Computed values

Task: estimate the rev-vdW-DF2 result for the band of the Si-O stretch of O bonded to Si and Zr (mixed with the Zr-O stretch of O bonded to Si and Zr; one mode per cell) at the reacting site after the step O-SiMe3* + ZrCl4 → O-ZrCl3* + SiMe3Cl (earlier: SiMe3(NMe2) binds at O-H and loses NMe2 as HNMe2) on α-cristobalite SiO2(101) with 4.9 single silanols per nm² (1.6 nm² cell) (remark: such values missed their lab check in r2SCAN+rVV10; the product may have lower forms).
Answer: harmonic frequency ω 979 cm⁻¹